Relaxed structures from a DFT study of one CH4 molecule in amorphous GeSe2

They can include metastable forms, forms that only their symmetry keeps from distorting, and reference structures, such as a clean host or a free molecule. Many lattices were held, and may come from another functional. Learned potentials proposed many of the starting structures, and made any amorphous part.

A cell of the film with one added CH4 (1 C, 34 Ge, 4 H and 68 Se atoms), relaxed in r2SCAN+rVV10:
107
Lattice="14.4029 -0.4137 -0.1666 -0.4284 14.7986 0.2895 -0.1702 0.2859 14.8278" pbc="T T T"
Ge 5.528 6.883 0.272
Se 5.371 4.498 0.542
Se 8.951 5.469 0.522
Se 9.089 12.742 0.763
Se 9.663 1.927 1.013
Se 0.676 12.673 0.959
Se 5.713 11.4 1.132
Se 12.819 5.047 1.417
Ge 6.921 13.414 1.354
Ge 3.41 8.189 1.984
Se 13.501 8.923 2.16
Se 5.685 7.762 2.5
H 8.73 9.813 2.502
Se 0.702 1.447 2.597
Se 1.88 6.506 2.633
Ge 5.092 4.329 2.902
Ge 12.601 6.858 2.931
Se 2.568 10.122 3.002
Se 7.469 -0.116 3.073
H 10.346 10.346 3.052
Ge 4.457 11.539 3.134
Se 4.578 1.99 3.207
Se 3.401 13.636 3.238
C 9.278 10.343 3.286
H 8.922 11.371 3.356
Se 11.181 14.5 3.399
Se 7.18 4.737 3.965
Se 10.473 7.047 4.004
Ge 2.321 2.047 4.15
Ge 3.304 5.461 4.167
H 9.111 9.843 4.241
Ge 13.821 -0.134 4.291
Se -0.254 12.712 4.325
Se 13.9 6.478 4.9
Se 5.935 11.033 4.921
Ge 10.405 0.02 5.074
Ge 1.87 13.309 5.083
Se 11.46 3.409 5.245
Ge 6.688 13.252 5.243
Se 9.37 2.215 5.257
Ge 6.387 1.775 5.39
Se 1.89 4.027 5.363
Se 4.363 6.846 5.758
Ge 11.938 7.421 5.858
Se 2.288 0.576 5.999
Se 12.02 9.798 6.009
Ge 6.134 5.232 6.059
Se 8.851 12.864 6.121
Se 1.522 9.972 6.633
Se 5.271 14.437 6.714
Se 12.153 0.341 6.82
Se 2.763 11.937 6.845
Se 5.385 3.229 7.074
Se 7.922 6.356 7.141
Ge 11.787 4.133 7.513
Ge 13.856 10.173 7.505
Se 13.987 3.392 7.99
Se 11.498 6.46 7.968
Se 1.678 6.772 8.21
Se 5.085 9.013 8.16
Se -0.201 12.893 8.229
Ge 12.044 13.168 8.649
Se 10.457 11.468 8.737
Ge 10.796 0.991 8.787
Se 8.623 0.105 8.947
Ge 6.737 7.422 8.889
Se 10.265 3.263 9.105
Se 6.653 11.515 9.068
Ge 3.623 7.58 9.364
Se 13.304 9.136 9.567
Ge 8.62 12.637 9.784
Se 2.399 0.277 10.027
Se 5.242 5.952 10.013
Ge 0.559 7.885 10.011
Se 8.562 8.326 10.115
Se 12.363 -0.128 10.202
Se 2.458 4.082 10.296
Ge 0.108 4.38 10.42
Se 5.998 0.097 10.894
Ge 7.312 10.186 10.953
Se 2.503 8.739 11.087
Se 13.684 5.959 11.181
Ge 1.867 2.103 11.477
Se 14.045 2.307 11.897
Se 8.618 11.857 12.031
Ge 3.405 14.574 12.145
Se 9.544 0.571 12.317
Se 5.61 9.403 12.403
Se -0.402 13.506 12.355
Se 7.186 3.462 12.544
Ge 7.229 1.071 12.666
Se 11.006 4.308 12.909
Se 3.345 12.309 12.883
Se 3.133 1.456 13.378
Se 7.015 7.72 13.475
Se 11.371 8.027 13.498
Se 0.456 9.845 13.537
Ge 1.095 12.161 13.62
Ge 8.998 3.735 14.067
Ge 12.97 13.066 14.34
Se 11.383 11.318 14.412
Se 3.316 8.224 14.452
Ge 10.186 0.323 14.581
Ge 11.072 5.971 14.602
Se 12.562 0.391 14.686
Se 6.129 0.69 14.724
Ge 12.852 9.476 14.68

A cell of the film with one added CH4 (1 C, 34 Ge, 4 H and 68 Se atoms), relaxed in r2SCAN+rVV10:
107
Lattice="14.4029 -0.4137 -0.1666 -0.4284 14.7986 0.2895 -0.1702 0.2859 14.8278" pbc="T T T"
Ge 5.556 6.905 0.318
Se 8.922 5.441 0.53
Se 5.391 4.52 0.587
Se 9.072 12.732 0.821
Se 0.726 12.742 0.909
Se 9.655 1.926 0.989
Se 5.649 11.447 1.051
Ge 6.891 13.432 1.323
Se 12.75 5.019 1.458
Ge 3.422 8.215 2.007
Se 13.611 8.85 2.179
Se 5.69 7.784 2.548
Se 0.701 1.434 2.589
Se 1.884 6.55 2.674
Ge 5.094 4.342 2.943
Ge 12.571 6.853 2.946
Se 7.414 -0.074 3.027
Se 2.553 10.158 2.983
Se 11.64 -0.225 3.074
Ge 4.431 11.582 3.073
Se 4.552 2.003 3.183
Se 3.379 13.677 3.212
Se 10.456 7.249 3.979
Ge 2.31 2.059 4.142
Se 7.154 4.728 4.068
Ge 3.301 5.477 4.191
Ge 13.835 -0.144 4.276
Se -0.228 12.701 4.33
Se 5.96 11.042 4.797
Se 13.803 6.35 4.931
Ge 10.424 0.052 5.036
Ge 1.892 13.321 5.084
Se 11.363 3.501 5.225
Ge 6.694 13.256 5.171
Se 9.339 2.209 5.265
Se 1.835 4.043 5.326
Ge 6.322 1.741 5.389
H 9.015 9.945 5.398
H 7.854 8.603 5.59
Se 4.36 6.809 5.836
Ge 11.925 7.462 5.868
Se 2.287 0.593 5.996
Se 12.197 9.825 5.959
Se 8.879 12.863 5.989
C 8.521 9.29 6.116
Ge 6.057 5.126 6.162
H 9.264 8.72 6.676
Se 1.663 9.976 6.744
Se 5.274 14.375 6.689
Se 12.177 0.359 6.783
H 7.944 9.89 6.826
Se 2.853 11.986 6.843
Se 5.219 3.111 7.07
Se 7.879 6.027 7.373
Ge 11.729 4.175 7.506
Ge 13.96 10.182 7.534
Se 13.944 3.464 7.963
Se 11.416 6.502 7.969
Se 1.699 6.798 8.244
Se 5.166 8.922 8.203
Se -0.144 12.914 8.232
Se 10.495 11.468 8.606
Ge 12.082 13.172 8.605
Ge 10.798 0.981 8.748
Se 8.643 0.052 8.906
Ge 6.749 7.301 9.013
Se 10.241 3.245 9.102
Se 6.699 11.474 9.114
Ge 3.641 7.577 9.431
Se 13.314 9.142 9.563
Ge 8.691 12.594 9.753
Se 2.367 0.278 9.992
Ge 0.577 7.909 10.046
Se 12.358 -0.142 10.167
Se 5.195 5.944 10.197
Se 8.601 8.237 10.175
Se 2.421 4.073 10.252
Ge 0.078 4.399 10.406
Se 5.986 0.087 10.86
Ge 7.403 10.144 10.979
Se 2.512 8.798 11.105
Se 13.702 5.979 11.212
Ge 1.832 2.1 11.442
Se 14.009 2.308 11.862
Se 8.799 11.79 11.987
Ge 3.383 14.575 12.099
Se 9.523 0.536 12.318
Se -0.473 13.427 12.319
Se 7.182 3.461 12.507
Se 5.692 9.441 12.456
Ge 7.211 1.07 12.632
Se 3.317 12.301 12.804
Se 10.988 4.338 12.894
Se 3.103 1.448 13.339
Se 7.063 7.732 13.539
Se 11.332 8.055 13.574
Se 0.461 9.834 13.564
Ge 1.083 12.157 13.586
Ge 8.985 3.728 14.04
Ge 12.974 13.063 14.34
Se 3.354 8.246 14.475
Ge 10.17 0.301 14.582
Se 12.549 0.393 14.645
Ge 11.041 5.968 14.62
Se 11.404 11.316 14.567
Se 6.112 0.713 14.69
Ge 12.873 9.459 14.731

A cell of the film with one added CH4 (1 C, 34 Ge, 4 H and 68 Se atoms), relaxed in r2SCAN+rVV10:
107
Lattice="14.4029 -0.4137 -0.1666 -0.4284 14.7986 0.2895 -0.1702 0.2859 14.8278" pbc="T T T"
Ge 13.069 9.117 0.082
Se 11.607 10.991 0.168
Ge 5.589 6.817 0.36
Se 5.331 4.437 0.595
Se 8.929 5.412 0.698
Se 8.994 12.733 0.745
Se 0.766 12.847 0.894
Se 9.62 1.903 1.045
Se 5.58 11.428 1.102
Ge 6.833 13.424 1.348
Se 12.735 4.915 1.534
Ge 3.456 8.136 2.046
Se 13.689 8.684 2.322
Se 5.722 7.686 2.593
Se 0.693 1.318 2.654
Se 1.901 6.467 2.675
Ge 5.068 4.239 2.945
Se 7.453 -0.132 3.073
Ge 12.58 6.719 3.058
Se 2.584 10.055 3.07
Se 4.544 1.902 3.218
Ge 4.459 11.483 3.172
Se 3.411 13.58 3.299
Se 11.234 14.436 3.369
Se 7.159 4.61 4.005
Se 10.473 7.168 4.098
Ge 2.316 1.958 4.195
Ge 3.296 5.387 4.204
Ge 13.831 -0.295 4.303
Se -0.176 12.568 4.402
Se 6.053 10.954 4.846
Se 13.797 6.15 5.03
Ge 10.471 -0.073 5.058
Ge 1.931 13.233 5.168
Ge 6.733 13.189 5.219
Se 9.379 2.084 5.306
Se 11.364 3.43 5.276
Ge 6.357 1.674 5.406
Se 1.842 3.953 5.358
Se 4.363 6.734 5.825
Ge 11.969 7.35 5.971
Se 12.326 9.701 5.962
Se 8.904 12.758 6.046
Se 2.288 0.514 6.062
Ge 6.101 5.081 6.098
Se 5.322 14.317 6.742
Se 12.254 0.308 6.754
Se 1.769 9.885 6.825
Se 2.955 11.904 6.889
Se 5.305 3.088 7.093
Se 7.929 6.115 7.179
Ge 11.717 4.081 7.57
Ge -0.344 10.533 7.741
Se 13.942 3.412 8.054
Se 11.427 6.407 8.064
Se 1.704 6.733 8.284
Se 5.22 8.85 8.258
Se 0.016 12.849 8.273
Se 10.729 11.401 8.456
Ge 12.247 13.157 8.583
Ge 10.813 0.859 8.734
Ge 6.788 7.16 8.962
Se 10.204 3.112 9.12
Se 6.976 11.24 9.194
Se 8.313 14.57 9.337
Ge 3.678 7.48 9.438
Se 13.378 9.111 9.606
Ge 8.985 12.333 9.804
Se 2.155 0.307 10.109
Se 5.213 5.767 10.072
Ge 0.614 7.858 10.099
Se 8.709 7.887 10.15
Se 12.026 14.634 10.436
Se 2.356 4.079 10.461
Ge 0.01 4.397 10.497
Se 5.723 0.512 10.85
Ge 7.676 9.84 10.999
Se 2.583 8.666 11.165
Se 13.662 5.999 11.268
Ge 1.677 2.107 11.601
Se 9.412 11.226 11.889
H 6.068 12.305 11.886
Se 13.849 2.338 11.956
Se 13.688 12.737 12.194
Ge 3.236 14.62 12.159
Se 9.43 0.626 12.32
Se 5.846 9.184 12.355
Se 7.132 3.566 12.614
Ge 7.108 1.184 12.672
Se 3.193 12.29 12.73
H 7.367 13.213 12.687
C 6.486 12.595 12.852
Se 10.93 4.361 12.965
H 6.779 11.71 13.413
H 5.729 13.146 13.41
Se 2.886 1.369 13.498
Se 7.144 7.542 13.602
Ge 1.005 12.12 13.616
Se 11.315 8.057 13.741
Se 0.489 9.774 13.743
Ge 8.948 3.746 14.138
Ge 12.921 13.02 14.436
Se 3.427 8.224 14.511
Ge 10.094 0.314 14.567
Se 12.482 0.372 14.623
Se 6.051 0.742 14.749
Ge 11.031 5.943 14.729

A cell of the film with one added CH4 (1 C, 34 Ge, 4 H and 68 Se atoms), relaxed in r2SCAN+rVV10:
107
Lattice="14.4029 -0.4137 -0.1666 -0.4284 14.7986 0.2895 -0.1702 0.2859 14.8278" pbc="T T T"
Ge 5.382 6.947 0.119
Se 5.22 4.561 0.387
Se 8.796 5.541 0.359
H 8.543 9.732 0.536
Se 9.006 12.799 0.714
Se 9.551 2.004 0.904
Se 0.566 12.742 0.851
H 9.779 8.56 1.042
Se 5.6 11.469 1.007
Ge 6.825 13.471 1.251
Se 12.604 5.15 1.379
C 9.018 9.259 1.398
Ge 3.256 8.259 1.838
H 8.263 8.72 1.975
Se 13.35 9.032 2.039
H 9.49 10.009 2.036
Se 5.523 7.809 2.357
Se 0.602 1.52 2.485
Se 1.726 6.58 2.495
Ge 4.956 4.405 2.748
Se 7.35 -0.031 2.95
Ge 12.42 6.996 2.856
Se 2.451 10.199 2.879
Se 11.537 -0.166 3.002
Ge 4.355 11.599 3.017
Se 4.459 2.065 3.071
Se 3.311 13.703 3.134
Se 7.055 4.811 3.797
Ge 2.217 2.128 4.037
Ge 3.172 5.543 4.017
Se 10.325 7.271 3.992
Ge 13.74 -0.045 4.19
Se -0.336 12.793 4.246
Se 13.755 6.549 4.79
Se 5.881 11.096 4.769
Ge 10.324 0.098 4.968
Ge 1.792 13.391 4.99
Ge 6.612 13.322 5.11
Ge 6.279 1.853 5.239
Se 9.256 2.275 5.176
Se 11.308 3.534 5.158
Se 1.773 4.112 5.236
Se 4.251 6.924 5.602
Ge 11.845 7.524 5.814
Se 2.211 0.666 5.894
Ge 6.025 5.311 5.898
Se 11.981 9.896 5.944
Se 8.788 12.904 5.941
Se 1.482 10.063 6.586
Se 5.206 14.509 6.59
Se 12.065 0.421 6.725
Se 2.712 12.038 6.754
Se 5.279 3.311 6.923
Se 7.83 6.421 6.973
Ge 11.681 4.22 7.43
Ge 13.809 10.269 7.442
Se 13.885 3.465 7.873
Se 11.411 6.544 7.917
Se 5.006 9.074 8.009
Se 1.584 6.848 8.082
Se -0.266 12.99 8.157
Se 10.386 11.543 8.618
Ge 11.97 13.25 8.559
Ge 10.7 1.064 8.69
Ge 6.658 7.48 8.735
Se 8.536 0.157 8.821
Se 6.584 11.569 8.929
Se 10.168 3.334 9.024
Ge 3.546 7.643 9.22
Se 13.242 9.214 9.491
Ge 8.544 12.693 9.666
Se 2.33 0.331 9.909
Se 5.161 6.007 9.854
Ge 0.489 7.951 9.906
Se 8.476 8.375 9.979
Se 12.262 -0.051 10.111
Se 2.394 4.134 10.141
Ge 0.049 4.443 10.296
Se 5.918 0.126 10.781
Ge 7.224 10.235 10.815
Se 2.443 8.804 10.955
Se 13.633 6.014 11.079
Ge 1.813 2.169 11.348
Se 13.996 2.374 11.777
Se 8.523 11.901 11.911
Ge 3.325 14.621 12.033
Se 9.453 0.595 12.233
Se 5.504 9.458 12.244
Se -0.479 13.598 12.244
Se 7.095 3.497 12.403
Ge 7.138 1.11 12.553
Se 10.913 4.372 12.812
Se 3.244 12.362 12.779
Se 3.073 1.522 13.253
Se 6.876 7.746 13.316
Se 11.324 8.06 13.321
Se 0.347 9.92 13.427
Ge 0.993 12.232 13.514
Ge 8.889 3.792 13.939
Se 11.278 11.402 14.238
Ge 12.872 13.144 14.219
Se 3.177 8.305 14.306
Ge 10.086 0.382 14.503
Ge 10.933 6.054 14.486
Ge 12.728 9.551 14.547
Se 12.462 0.467 14.575
Se 6.036 0.744 14.61

A cell of the film with one added CH4 (1 C, 34 Ge, 4 H and 68 Se atoms), relaxed in r2SCAN+rVV10:
107
Lattice="14.4688 0.1733 -0.3084 0.1747 14.6776 0.3222 -0.3135 0.3205 15.156" pbc="T T T"
Ge 10.174 3.679 0.057
Ge 1.487 3.272 0.381
Se 0.75 5.546 0.524
Se 4.141 7.571 0.541
Se 6.329 12.496 0.547
Se 11.582 9.054 0.599
Ge 2.455 9.222 0.61
Se 12.193 4.72 0.822
Ge 14.354 0.94 0.886
Ge 4.777 14.386 0.943
Ge 6.817 2.905 1.231
Se 8.204 9.952 1.545
Se 0.276 13.049 1.594
Se 10.317 13.09 1.557
Se 12.226 1.488 1.847
Se 6.063 5.089 1.937
Se 9.093 2.822 1.975
Se 5.639 1.152 2.256
Se 1.534 1.999 2.394
Ge 10.151 8.731 2.481
Se 1.391 9.518 2.709
Ge 5.625 11.974 2.731
Se 9.39 6.541 2.821
Ge 11.548 5.549 2.94
Se 3.706 13.299 2.88
Se 5.277 9.623 3.047
Ge 9.11 11.708 3.05
Se 13.293 7.13 3.203
Ge 11.595 14.222 3.215
Ge 3.216 9.64 4.202
Ge 6.136 4.613 4.27
Se 10.417 10.161 4.346
Se 7.339 12.593 4.314
Se 9.892 0.251 4.566
Se 13.145 13.047 4.566
Se 11.507 3.962 4.717
Se 7.316 2.616 4.804
Se 3.959 4.007 5.075
Ge 13.283 7.579 5.548
Se 2.62 11.566 5.452
Se 7.042 6.427 5.642
Se 3.439 7.746 5.587
Se 14.302 9.719 5.556
Ge 5.29 2.293 6.025
Se 4.675 14.75 6.213
Ge 11.672 13.855 6.275
Se 11.091 7.62 6.444
Ge 10.591 5.322 6.457
Ge 1.557 8.278 6.938
Se 10.608 11.881 7.142
Se 8.296 5.206 7.153
Se 0.345 6.258 7.294
Se 12.536 0.669 7.394
Ge 3.165 11.343 7.748
Se 5.545 11.542 7.881
Ge 10.431 1.868 7.998
Se 2.126 2.291 7.951
Se 5.992 2.772 8.228
Se 11.769 4.14 8.237
Se 1.778 13.195 8.325
Ge 3.447 14.882 8.254
Se 2.282 9.437 8.889
Se 3.769 5.827 8.974
Se 12.846 9.291 9.024
Ge 3.889 3.45 9.072
Ge 9.847 12.358 9.334
Se 8.157 14.022 9.646
Ge 6.053 12.849 9.806
Se 8.906 10.258 9.883
Se 9.829 6.974 10.215
Se 10.942 1.317 10.363
Se 4.551 14.581 10.35
H 0.13 14.853 10.448
Ge 11.112 5.01 10.497
Se 11.769 12.955 10.606
Ge 11.948 7.916 10.736
Ge 12.887 10.886 10.773
Se 7.754 3.596 10.893
C 0.362 0.605 11.044
H 0.337 1.696 10.981
H 1.393 0.271 11.182
Se 13.14 5.942 11.298
Se 3.704 3.168 11.421
Ge 3.753 5.54 11.353
Ge 9.984 3.07 11.542
Se 0.625 11.461 11.52
Se 5.808 11.659 11.846
H -0.236 0.271 11.893
Ge 8.014 10.878 11.998
Se 2.059 6.914 12.256
Se 11.889 9.534 12.464
Se 5.601 6.399 12.62
Ge 7.152 4.64 12.937
Se 7.998 8.91 13.32
Se 9.372 12.258 13.438
Se 10.453 2.259 13.712
Ge 0.548 11.311 13.869
Se 3.127 0.678 14.007
Se 14.152 2.407 13.973
Se 8.913 5.803 14.026
Se 6.443 2.715 14.081
Se 13.333 12.984 14.443
Ge 2.487 6.273 14.547
Se 0.169 9.029 14.533
Se 3.304 4.033 14.596
Ge 9.346 10.278 14.694
Se 2.725 11.61 14.721

A cell of the film with one added CH4 (1 C, 34 Ge, 4 H and 68 Se atoms), relaxed in r2SCAN+rVV10:
107
Lattice="14.4688 0.1733 -0.3084 0.1747 14.6776 0.3222 -0.3135 0.3205 15.156" pbc="T T T"
Ge 10.193 3.702 0.036
Ge 1.523 3.155 0.395
Se 4.139 7.519 0.548
Se 0.79 5.433 0.566
Se 11.577 9.071 0.594
Ge 2.449 9.164 0.61
Se 6.364 12.484 0.565
Se 12.215 4.721 0.81
Ge 14.381 0.842 0.947
Ge 4.824 14.379 0.945
Ge 6.851 2.901 1.207
Se 8.206 9.941 1.569
Se 10.305 13.101 1.583
Se 0.26 12.95 1.679
Se 12.242 1.458 1.833
Se 9.126 2.816 1.948
Se 6.099 5.09 1.888
Se 5.669 1.163 2.249
Se 1.581 1.903 2.426
Ge 10.167 8.734 2.487
Se 1.39 9.46 2.715
Ge 5.637 11.966 2.743
Se 9.412 6.542 2.824
Ge 11.567 5.548 2.927
Se 3.727 13.305 2.873
Se 5.268 9.614 3.039
Ge 9.115 11.698 3.068
Se 13.311 7.126 3.196
Ge 11.586 14.228 3.243
Ge 6.151 4.634 4.224
Ge 3.215 9.637 4.206
Se 7.342 12.57 4.341
Se 10.438 10.161 4.355
Se 9.896 0.281 4.595
Se 13.137 13.054 4.595
Se 11.508 3.97 4.708
Se 7.361 2.659 4.767
Se 3.988 4.006 5.046
Se 2.611 11.579 5.431
Ge 13.297 7.585 5.538
Se 14.302 9.729 5.538
Se 7.035 6.473 5.58
Se 3.461 7.782 5.638
Ge 5.342 2.306 5.991
Se 4.755 14.749 6.197
Ge 11.673 13.876 6.305
Ge 10.58 5.354 6.423
Se 11.109 7.644 6.433
Ge 1.549 8.307 6.95
Se 8.281 5.274 7.113
Se 10.582 11.91 7.157
Se 0.35 6.278 7.303
Se 12.54 0.683 7.43
Ge 3.127 11.374 7.738
Ge 3.306 0.226 7.886
Ge 10.427 1.909 7.938
Se 2.204 2.334 7.885
Se 5.508 11.547 7.884
Se 6.055 2.782 8.192
Se 11.762 4.182 8.202
Se 1.764 13.261 8.272
Se 2.222 9.495 8.901
Ge 3.964 3.463 9.043
Se 3.8 5.839 8.991
Se 12.804 9.372 9.021
Ge 9.806 12.388 9.344
Se 8.113 14.046 9.649
Ge 6.024 12.856 9.807
H -0.077 3.152 9.918
Se 8.866 10.288 9.897
Se 9.801 7.008 10.192
Se 10.806 1.327 10.315
Se 4.522 14.597 10.33
Ge 11.122 5.063 10.455
Se 11.712 13.003 10.629
Ge 11.901 7.985 10.719
Ge 12.851 10.948 10.786
H 0.361 1.701 10.859
C -0.033 2.719 10.919
Se 7.745 3.716 10.874
H 13.434 2.855 11.046
Se 13.13 6.036 11.255
Se 3.833 3.137 11.387
Ge 3.779 5.511 11.365
Ge 9.966 3.135 11.498
H 0.625 3.326 11.545
Se 0.58 11.548 11.554
Se 5.771 11.683 11.857
Ge 7.978 10.903 12.017
Se 2.036 6.806 12.282
Se 11.863 9.579 12.47
Se 5.575 6.421 12.667
Ge 7.165 4.696 12.95
Se 7.971 8.93 13.332
Se 9.337 12.279 13.461
Se 10.483 2.316 13.654
Ge 0.54 11.278 13.897
Se 3.223 0.668 13.976
Se 8.927 5.849 14.044
Se 6.495 2.733 14.053
Se -0.268 2.074 14.317
Se 0.172 8.981 14.513
Se 13.32 12.915 14.521
Se 3.328 3.927 14.586
Ge 2.513 6.178 14.571
Ge 9.33 10.291 14.703
Se 2.722 11.563 14.741

A cell of the film with one added CH4 (1 C, 34 Ge, 4 H and 68 Se atoms), relaxed in r2SCAN+rVV10:
107
Lattice="14.4688 0.1733 -0.3084 0.1747 14.6776 0.3222 -0.3135 0.3205 15.156" pbc="T T T"
Ge 10.176 3.698 0.043
Ge 1.528 3.207 0.395
Se 0.8 5.476 0.623
Se 4.153 7.546 0.609
Se 11.579 9.056 0.601
Ge 2.465 9.199 0.634
Se 6.345 12.472 0.563
Se 12.195 4.746 0.794
Ge 14.38 0.885 0.872
Ge 4.803 14.368 0.948
Ge 6.845 2.88 1.208
Se 8.209 9.948 1.558
Se 0.279 12.998 1.605
Se 10.318 13.1 1.56
Se 12.246 1.472 1.793
Se 6.11 5.071 1.907
Se 9.117 2.808 1.959
Se 5.663 1.142 2.25
Se 1.567 1.916 2.395
Ge 10.16 8.734 2.49
Se 1.402 9.524 2.73
Se 9.4 6.545 2.83
Ge 5.64 11.968 2.752
Ge 11.565 5.566 2.92
Se 3.722 13.295 2.888
Se 5.296 9.619 3.091
Ge 9.12 11.712 3.054
Se 13.29 7.169 3.19
Ge 11.608 14.234 3.208
Ge 6.132 4.592 4.238
Ge 3.226 9.642 4.225
Se 7.358 12.598 4.327
Se 10.432 10.172 4.351
Se 9.929 0.291 4.569
Se 13.164 13.061 4.556
Se 11.548 3.979 4.695
Se 7.283 2.593 4.815
Se 3.929 4.008 4.99
Ge 13.276 7.606 5.538
Se 2.629 11.569 5.472
Se 7.03 6.401 5.619
Se 3.427 7.74 5.601
Se 14.301 9.743 5.565
Ge 5.236 2.316 6.012
Se 4.638 14.767 6.217
Ge 11.71 13.887 6.274
Ge 10.605 5.335 6.423
Se 11.081 7.638 6.429
Ge 1.546 8.291 6.949
Se 8.312 5.185 7.111
Se 10.629 11.933 7.159
Se 0.321 6.276 7.294
Se 12.588 0.69 7.398
Ge 3.173 11.344 7.769
Se 5.553 11.595 7.874
Ge 10.475 1.883 7.981
Se 2.044 2.246 7.983
H 5.548 8.046 8.138
Se 5.912 2.86 8.207
Se 11.783 4.171 8.211
Ge 3.421 14.874 8.264
H 7.261 8.429 8.43
Se 1.768 13.176 8.359
C 6.353 8.018 8.874
Se 2.296 9.432 8.902
Se 3.546 5.785 9.019
Se 12.839 9.331 9.023
Ge 3.791 3.428 9.091
H 6.529 6.986 9.182
Ge 9.881 12.433 9.353
H 6.067 8.619 9.742
Se 8.167 14.079 9.651
Ge 6.071 12.888 9.805
Se 8.955 10.331 9.893
Se 9.826 7.012 10.188
Se 4.552 14.608 10.349
Se 10.985 1.357 10.35
Ge 11.111 5.049 10.463
Se 11.803 13.003 10.636
Ge 11.944 7.948 10.729
Ge 12.89 10.914 10.783
Se 7.757 3.6 10.864
Se 13.136 5.973 11.28
Se 3.691 3.123 11.442
Ge 3.688 5.496 11.394
Ge 9.996 3.106 11.515
Se 0.637 11.466 11.539
Se 5.821 11.685 11.837
Ge 8.028 10.91 12.001
Se 2.029 6.876 12.345
Se 11.901 9.551 12.472
Se 5.57 6.367 12.606
Ge 7.142 4.626 12.915
Se 7.995 8.927 13.3
Se 9.374 12.272 13.466
Se 10.482 2.3 13.683
Ge 0.561 11.277 13.884
Se 3.175 0.655 13.998
Se 8.882 5.811 14.018
Se 6.471 2.686 14.057
Se -0.261 2.172 14.263
Se 13.339 12.941 14.451
Se 3.343 3.992 14.62
Ge 2.515 6.231 14.62
Se 0.182 8.997 14.554
Ge 9.341 10.277 14.697
Se 2.74 11.577 14.73

A cell of the film with one added CH4 (1 C, 34 Ge, 4 H and 68 Se atoms), relaxed in r2SCAN+rVV10:
107
Lattice="14.4688 0.1733 -0.3084 0.1747 14.6776 0.3222 -0.3135 0.3205 15.156" pbc="T T T"
Ge 10.174 3.663 0.069
Ge 1.429 3.339 0.182
Se 0.632 5.599 0.263
Se 4.086 7.591 0.528
Se 11.589 9.043 0.632
Ge 2.442 9.282 0.614
Se 6.343 12.519 0.551
Ge 14.357 1.002 0.807
Se 12.209 4.673 0.834
Ge 4.782 14.407 0.939
Ge 6.801 2.932 1.24
Se 8.196 9.932 1.55
Se 0.31 13.116 1.581
Se 10.311 13.059 1.556
Se 12.247 1.476 1.865
Se 9.078 2.824 1.984
Se 6.031 5.101 1.969
Se 1.507 2.169 2.232
Se 5.623 1.175 2.259
Ge 10.134 8.701 2.494
Se 1.384 9.576 2.72
Ge 5.631 11.994 2.729
Se 9.41 6.498 2.834
Ge 11.58 5.529 2.947
Se 3.71 13.316 2.88
Se 5.263 9.642 3.03
Ge 9.106 11.682 3.06
Se 13.327 7.109 3.194
Ge 11.607 14.188 3.205
Ge 3.216 9.676 4.208
H 14.286 1.306 4.334
Ge 6.13 4.609 4.297
Se 7.342 12.587 4.322
Se 10.387 10.12 4.366
Se 9.905 0.275 4.537
Se 13.061 12.928 4.582
Se 11.538 3.944 4.724
H 1.369 14.703 4.663
Se 7.32 2.612 4.808
C 0.756 0.743 5.039
Se 3.968 3.994 5.143
H 1.456 1.565 5.199
Ge 13.32 7.559 5.54
Se 2.639 11.59 5.49
Se 7.052 6.427 5.649
Se 3.456 7.763 5.566
Se 14.325 9.705 5.57
H 0.556 0.229 5.98
Ge 5.318 2.275 6.061
Ge 11.614 13.816 6.274
Se 4.719 14.726 6.274
Se 11.132 7.599 6.446
Ge 10.612 5.304 6.458
Ge 1.585 8.265 6.942
Se 10.481 11.88 7.136
Se 8.315 5.207 7.153
Se 0.385 6.236 7.282
Se 12.483 0.596 7.43
Ge 3.194 11.328 7.783
Se 5.57 11.537 7.937
Ge 10.399 1.835 8.015
Se 2.17 2.285 8.027
Se 11.765 4.1 8.238
Se 6.048 2.734 8.258
Ge 3.486 14.872 8.313
Se 1.829 13.167 8.431
Se 3.859 5.827 8.923
Se 2.314 9.407 8.9
Se 12.857 9.301 9.021
Ge 3.959 3.452 9.096
Ge 9.808 12.338 9.357
Se 8.144 14.009 9.734
Se 8.881 10.232 9.902
Ge 6.044 12.838 9.875
Se 9.845 6.957 10.211
Se 10.931 1.303 10.38
Se 4.569 14.59 10.42
Ge 11.139 4.999 10.494
Se 11.74 12.934 10.607
Ge 11.961 7.91 10.722
Ge 12.882 10.884 10.779
Se 7.772 3.626 10.905
Ge 3.812 5.608 11.306
Se 13.173 5.942 11.262
Se 3.743 3.24 11.445
Se 0.601 11.529 11.512
Ge 9.996 3.073 11.555
Se 5.797 11.621 11.898
Ge 8.007 10.846 12.024
Se 2.117 7.024 12.139
Se 11.897 9.513 12.464
Se 5.648 6.463 12.591
Ge 7.17 4.682 12.944
Se 8.016 8.879 13.345
Se 9.377 12.233 13.449
Se 10.42 2.235 13.725
Se 14.128 2.375 13.832
Ge 0.553 11.373 13.862
Se 3.155 0.698 13.989
Se 8.951 5.808 14.04
Se 6.409 2.772 14.086
Ge 2.436 6.366 14.438
Se 3.288 4.144 14.531
Se 0.168 9.095 14.523
Se 13.332 13.02 14.462
Ge 9.36 10.258 14.711
Se 2.729 11.666 14.722
